Simulation summary

Cd4MgSeTe4 (I-4m2) by SOGGA => electron effective mass 0.08 m_e
half-Heusler HfRhBi by r²SCAN => formation energy -0.74 eV/atom
K2AuCuSe2 (C2/m) by LDA => formation energy -0.66 eV/atom
TaIr5 (Cmmm) by SevenNet-0 (machine-learned potential) => shear modulus (Hill average) 60.14 GPa, Young's modulus (Hill average) 170.3 GPa, Poisson's ratio (Hill average) 0.416, longitudinal speed of sound in a polycrystal 4.459 km/s, transverse speed of sound in a polycrystal 1.691 km/s, elastic Debye temperature 231.4 K
FrPtF6 (R-3m), ε_biax = -1% in the (0001) plane by r2SCAN-L => volume 18.2 Å³/atom
Fr2PdH6 (Fm-3m), external pressure of 4 GPa by PBEsol => calculated band gap 2.99 eV
PtCu2Al (I-4m2), in the unit cell of PtNi2Al by PBEsol => mean distance to the nearest neighbour 2.568 Å, mean distance from the Cu site to its 12 nearest neighbours 2.589 Å
CsRbNa2Zr2O6 (Amm2) by r²SCAN (remark: doubtful) => hole mass (harmonic mean over directions) 1.843 m_e